| Crystal | Symmetry | Method | Result |
|---|---|---|---|
| tetragonal K₂GaI₅ | I4mm | r2SCAN+rVV10 | mean Bader charge (K) 0.87 e; mean Bader charge (Ga) 1.05 e; mean Bader charge (I) -0.56 e |
| RbCu2I3 | Pnma | r2SCAN+rVV10 | mean Bader charge (Rb) 0.83 e; mean Bader charge (Cu) 0.35 e; mean Bader charge (I) -0.51 e |
| tetragonal C₁₆H₆O₁₀Ti₂ | I4₁22 | r2SCAN+rVV10 | mean Bader charge (Ti) 2.38 e; mean Bader charge (H) 0.10 e; mean Bader charge (C) 0.42 e; mean Bader charge (O) -1.21 e |
| Rh2CuSi | P4/mmm | r2SCAN meta-GGA | mean Bader charge (Rh) -0.65 e; mean Bader charge (Cu) 0.18 e; mean Bader charge (Si) 1.13 e |
| rock-salt cerium phosphide | - | r2SCAN+rVV10 | mean Bader charge (Ce) 1.67 e; mean Bader charge (P) -1.67 e |
| tetragonal FrBrCl | I4/mmm | r2SCAN+rVV10 | mean Bader charge (Fr) 0.87 e; mean Bader charge (Br) -0.16 e; mean Bader charge (Cl) -0.71 e |
| orthorhombic PbVOF₅ | Pbcm | r2SCAN meta-GGA | mean Bader charge (Pb) 1.70 e; mean Bader charge (V) 2.46 e; mean Bader charge (O) -0.66 e; mean Bader charge (F) -0.70 e |
| Y2Pt2Al | C2/c | r2SCAN meta-GGA | mean Bader charge (Y) 1.70 e; mean Bader charge (Pt) -2.25 e; mean Bader charge (Al) 1.10 e |
| La2YPt4Ga3 | P-4m2 | r2SCAN meta-GGA | mean Bader charge (La) 1.64 e; mean Bader charge (Y) 1.61 e; mean Bader charge (Pt) -1.38 e; mean Bader charge (Ga) 0.22 e |
| hexagonal V₂Fe₃Si | P6₃/mmc | r2SCAN meta-GGA | mean Bader charge (V) 0.97 e; mean Bader charge (Fe) -0.45 e; mean Bader charge (Si) -0.59 e |
| monoclinic C₁₀H₁₀LiNO₃ | C2 | r2SCAN+rVV10 | mean Bader charge (Li) 0.90 e; mean Bader charge (C) 0.33 e; mean Bader charge (O) -1.31 e; mean Bader charge (N) -1.30 e; mean Bader charge (H) 0.10 e |
| triclinic Ba₆RhO₂ | P-1 | r2SCAN+rVV10 | mean Bader charge (Ba) 0.80 e; mean Bader charge (Rh) -1.85 e; mean Bader charge (O) -1.47 e |
| BaEr2Se4 | Pnma | r2SCAN+rVV10 | mean Bader charge (Ba) 1.45 e; mean Bader charge (Er) 1.91 e; mean Bader charge (Se) -1.32 e |
| MgCuSi2As4 | I-4 | r2SCAN meta-GGA | mean Bader charge (Mg) 1.59 e; mean Bader charge (Cu) 0.28 e; mean Bader charge (Si) 1.21 e; mean Bader charge (As) -1.07 e |
| monoclinic Cs₂Ce₂MgSe₆ | C2/m | r2SCAN+rVV10 | mean Bader charge (Cs) 0.80 e; mean Bader charge (Ce) 1.86 e; mean Bader charge (Mg) 1.69 e; mean Bader charge (Se) -1.17 e |
| ZrTiSb | Pnma | r2SCAN meta-GGA | mean Bader charge (Zr) 1.15 e; mean Bader charge (Ti) 0.78 e; mean Bader charge (Sb) -1.93 e |
| monoclinic BaAs₃ | P2₁/c | r2SCAN+rVV10 | mean Bader charge (Ba) 1.40 e; mean Bader charge (As) -0.47 e |
| orthorhombic CaCuScTeSe₂ | Cmcm | r2SCAN meta-GGA | mean Bader charge (Ca) 1.51 e; mean Bader charge (Cu) 0.19 e; mean Bader charge (Sc) 1.77 e; mean Bader charge (Te) -1.04 e; mean Bader charge (Se) -1.21 e |
| YRu2BC | Cmcm | r2SCAN meta-GGA | mean Bader charge (Y) 1.83 e; mean Bader charge (Ru) -0.05 e; mean Bader charge (B) -0.46 e; mean Bader charge (C) -1.27 e |
| cubic La₄MgCo | F-43m | r2SCAN meta-GGA | mean Bader charge (La) 0.60 e; mean Bader charge (Mg) -0.60 e; mean Bader charge (Co) -1.65 e |
| orthorhombic ZrNb₂Mo₂ | Cmcm | r2SCAN meta-GGA | mean Bader charge (Zr) 1.08 e; mean Bader charge (Nb) 0.27 e; mean Bader charge (Mo) -0.81 e |
| LiRa4Bi3O12 | Im-3m | r2SCAN meta-GGA | mean Bader charge (Li) 0.93 e; mean Bader charge (Ra) 1.64 e; mean Bader charge (Bi) 2.54 e; mean Bader charge (O) -1.26 e |
| tetragonal ScTaCoRu | P4mm | r2SCAN meta-GGA | mean Bader charge (Sc) 1.50 e; mean Bader charge (Ta) 1.12 e; mean Bader charge (Co) -1.11 e; mean Bader charge (Ru) -1.51 e |
| Cs5HAt4 | I4 | r2SCAN+rVV10 | mean Bader charge (Cs) 0.79 e; mean Bader charge (H) -0.78 e; mean Bader charge (At) -0.79 e |
| Ba2ZrIrO6 | Fm-3m | r2SCAN meta-GGA | mean Bader charge (Ba) 1.58 e; mean Bader charge (Zr) 2.57 e; mean Bader charge (Ir) 1.78 e; mean Bader charge (O) -1.25 e |
| tetragonal TaPd₂Pt₅ | I4/mmm | r2SCAN meta-GGA | mean Bader charge (Ta) 1.91 e; mean Bader charge (Pd) 0.05 e; mean Bader charge (Pt) -0.40 e |
| monoclinic Ni₈Si₂Sb | C2/m | r2SCAN meta-GGA | mean Bader charge (Ni) -0.17 e; mean Bader charge (Si) 0.53 e; mean Bader charge (Sb) 0.31 e |
| La2RhSi | P21/m | r2SCAN meta-GGA | mean Bader charge (La) 1.23 e; mean Bader charge (Rh) -1.42 e; mean Bader charge (Si) -1.03 e |
| monoclinic LaMn₄B₄ | P2/c | r2SCAN meta-GGA | mean Bader charge (La) 1.52 e; mean Bader charge (Mn) 0.52 e; mean Bader charge (B) -0.90 e |
| KCuTiSe2S | P21/m | r2SCAN meta-GGA | mean Bader charge (K) 0.82 e; mean Bader charge (Cu) 0.35 e; mean Bader charge (Ti) 1.79 e; mean Bader charge (Se) -0.92 e; mean Bader charge (S) -1.12 e |
| orthorhombic Ca₂Rh₂Sn | Immm | r2SCAN meta-GGA | mean Bader charge (Ca) 1.35 e; mean Bader charge (Rh) -1.28 e; mean Bader charge (Sn) -0.13 e |
| TmNiAl | P-62m | r2SCAN meta-GGA | mean Bader charge (Tm) 1.45 e; mean Bader charge (Ni) -2.10 e; mean Bader charge (Al) 0.65 e |